CaBi2ZrO6 [R-3] / DFT-PBEsol / formation energy -2.3 eV/atom
C₂F₂NaO₆Rb₅ [Pm] / DFT (LDA) (remark: doubtful: it includes the strain energy of another functional's geometry) / formation energy -2.2 eV/atom
La₆N₄OS [C2/m] / DFT (r2SCAN) / formation energy -1.9 eV/atom
ordered Mg₀.₂₅Zn₀.₇₅O [I4/mmm] / LAK (remark: doubtful: it includes the strain energy of another functional's geometry) / formation energy -2.0 eV/atom
Y2C electride [R-3m] / DFT-PBEsol / formation energy -0.3 eV/atom
S₄Te₃Y₄ [C2/m] / r2SCAN+D3(BJ)-ATM (remark: doubtful: it includes the strain energy of another functional's geometry) / formation energy -2.1 eV/atom
lutetium niobate [P2/c] / WC (remark: doubtful: it includes the strain energy of another functional's geometry) / formation energy -3.4 eV/atom
calcium hexafluorotitanate [Fm-3m] / DFT (r2SCAN) / formation energy -3.9 eV/atom